{"formula": "W2MoTe2Se4", "sg": "P3m1", "xc": "r2SCAN+rVV10", "mean Bader charge on tungsten atoms [e]": 0.94, "mean Bader charge on molybdenum atoms [e]": 1.08, "mean Bader charge on tellurium atoms [e]": -0.33, "mean Bader charge on selenium atoms [e]": -0.58}
{"formula": "ThTlNaCl6", "sg": "P-31c", "xc": "r2SCAN+rVV10", "mean Bader charge on sodium atoms [e]": 0.88, "mean Bader charge on thallium atoms [e]": 0.80, "mean Bader charge on thorium atoms [e]": 2.62, "mean Bader charge on chlorine atoms [e]": -0.72}
{"formula": "IrZn4", "sg": "I4/m", "xc": "r²SCAN", "mean Bader charge on iridium atoms [e]": -1.14, "mean Bader charge on zinc atoms [e]": 0.29}
{"formula": "NbBiSrBaO6", "sg": "P222", "xc": "r²SCAN", "mean Bader charge on barium atoms [e]": 1.60, "mean Bader charge on strontium atoms [e]": 1.65, "mean Bader charge on bismuth atoms [e]": 1.92, "mean Bader charge on niobium atoms [e]": 2.84, "mean Bader charge on oxygen atoms [e]": -1.33}
{"formula": "Pt6CaB3", "sg": "Cm", "xc": "r²SCAN", "mean Bader charge on calcium atoms [e]": 1.41, "mean Bader charge on platinum atoms [e]": -0.46, "mean Bader charge on boron atoms [e]": 0.44}
{"formula": "RbYS2O8", "sg": "P-3", "xc": "r²SCAN", "mean Bader charge on rubidium atoms [e]": 0.92, "mean Bader charge on yttrium atoms [e]": 2.38, "mean Bader charge on sulfur atoms [e]": 4.11, "mean Bader charge on oxygen atoms [e]": -1.44}
{"formula": "CrFeRb2F6", "sg": "I4/mmm", "xc": "r2SCAN+U", "mean Bader charge on rubidium atoms [e]": 0.90, "mean Bader charge on iron atoms [e]": 1.59, "mean Bader charge on chromium atoms [e]": 1.58, "mean Bader charge on fluorine atoms [e]": -0.83}
{"formula": "Pd5NaAs2", "sg": "Immm", "xc": "r²SCAN", "mean Bader charge on sodium atoms [e]": 0.84, "mean Bader charge on palladium atoms [e]": -0.17, "mean Bader charge on arsenic atoms [e]": -0.01}
{"formula": "Al2Ir2NiTi2Mg", "sg": "P-4m2", "xc": "r²SCAN", "mean Bader charge on magnesium atoms [e]": 1.56, "mean Bader charge on titanium atoms [e]": 1.39, "mean Bader charge on nickel atoms [e]": -0.55, "mean Bader charge on iridium atoms [e]": -3.59, "mean Bader charge on aluminum atoms [e]": 1.70}
{"formula": "Sn3InMg4Ba2", "sg": "P-4m2", "xc": "r²SCAN", "mean Bader charge on barium atoms [e]": 1.22, "mean Bader charge on magnesium atoms [e]": 1.42, "mean Bader charge on indium atoms [e]": -1.25, "mean Bader charge on tin atoms [e]": -2.29}
{"formula": "KTiSn2Cl8", "sg": "P2/m", "xc": "r2SCAN+U+rVV10", "mean Bader charge on potassium atoms [e]": 0.85, "mean Bader charge on titanium atoms [e]": 1.93, "mean Bader charge on tin atoms [e]": 1.37, "mean Bader charge on chlorine atoms [e]": -0.69}
{"formula": "Y10Sb3Te3", "sg": "P-62m", "xc": "r2SCAN+rVV10", "mean Bader charge on yttrium atoms [e]": 1.19, "mean Bader charge on antimony atoms [e]": -2.15, "mean Bader charge on tellurium atoms [e]": -1.82}
{"formula": "WLa2NaO6", "sg": "P21/c", "xc": "r2SCAN+U", "mean Bader charge on sodium atoms [e]": 0.87, "mean Bader charge on lanthanum atoms [e]": 2.16, "mean Bader charge on tungsten atoms [e]": 2.83, "mean Bader charge on oxygen atoms [e]": -1.34}
{"formula": "C8H12BGaIN4S2", "sg": "C2/m", "xc": "r2SCAN+rVV10", "mean Bader charge on gallium atoms [e]": 0.86, "mean Bader charge on boron atoms [e]": 2.06, "mean Bader charge on carbon atoms [e]": 0.49, "mean Bader charge on nitrogen atoms [e]": -1.39, "mean Bader charge on hydrogen atoms [e]": -0.03, "mean Bader charge on sulfur atoms [e]": -0.21}
{"formula": "Ga2CuPt6", "sg": "P42/mnm", "xc": "r²SCAN", "mean Bader charge on platinum atoms [e]": -0.39, "mean Bader charge on copper atoms [e]": 0.40, "mean Bader charge on gallium atoms [e]": 0.96}
{"formula": "AuSb", "sg": "Fm-3m", "xc": "r²SCAN", "mean Bader charge on gold atoms [e]": -0.56, "mean Bader charge on antimony atoms [e]": 0.56}
{"formula": "Mn8WZr3", "sg": "P1", "xc": "r²SCAN", "mean Bader charge on zirconium atoms [e]": 1.28, "mean Bader charge on tungsten atoms [e]": -0.61, "mean Bader charge on manganese atoms [e]": -0.40}
{"formula": "Al3Ir2La", "sg": "C2/m", "xc": "r²SCAN", "mean Bader charge on lanthanum atoms [e]": 1.57, "mean Bader charge on iridium atoms [e]": -3.49, "mean Bader charge on aluminum atoms [e]": 1.80}
{"formula": "C18H15N5O", "sg": "P-1", "xc": "r2SCAN+rVV10", "mean Bader charge on carbon atoms [e]": 0.28, "mean Bader charge on hydrogen atoms [e]": 0.18, "mean Bader charge on oxygen atoms [e]": -1.29, "mean Bader charge on nitrogen atoms [e]": -1.30}
{"formula": "Zn9Au4La", "sg": "I4/mcm", "xc": "r²SCAN", "mean Bader charge on lanthanum atoms [e]": 1.69, "mean Bader charge on gold atoms [e]": -0.98, "mean Bader charge on zinc atoms [e]": 0.25}
{"formula": "Au2FeLa5", "sg": "Pbam", "xc": "r²SCAN", "mean Bader charge on lanthanum atoms [e]": 1.04, "mean Bader charge on iron atoms [e]": -1.64, "mean Bader charge on gold atoms [e]": -1.77}
{"formula": "Sc4NS", "sg": "C2/m", "xc": "r²SCAN", "mean Bader charge on scandium atoms [e]": 0.99, "mean Bader charge on nitrogen atoms [e]": -2.09, "mean Bader charge on sulfur atoms [e]": -1.88}
{"formula": "Ta5HfB4", "sg": "P4/m", "xc": "r²SCAN", "mean Bader charge on hafnium atoms [e]": 1.08, "mean Bader charge on tantalum atoms [e]": 0.89, "mean Bader charge on boron atoms [e]": -1.38}
{"formula": "NiRh2Sb", "sg": "Pmmn", "xc": "r²SCAN", "mean Bader charge on rhodium atoms [e]": -0.42, "mean Bader charge on nickel atoms [e]": 0.21, "mean Bader charge on antimony atoms [e]": 0.62}